DFT (LDA) gives trigonal Al₂NP [P3m1] an elastic tensor component C44 of 54.36 GPa.